First-principles data

Task: estimate the r2SCAN meta-GGA result for GaIn3Se6 in R3, no. 146.
Answer: formation energy from the elements -0.60 eV/atom

Task: estimate the r2SCAN meta-GGA result for InPtZr6 in Pm-3, no. 200.
Answer: formation energy from the elements -0.44 eV/atom